Calculations on an O vacancy near the interface of a-HfO₂ on ML WSe₂ (4.6 Å into the amorphous HfO2 from interface 1, at a site bonded to 4 Hf) with TASK (remark: one site in one model; shallow levels aren't counted; a lower structure may be missing) yield a stable charge across the gap of monolayer WSe2 of 2 e.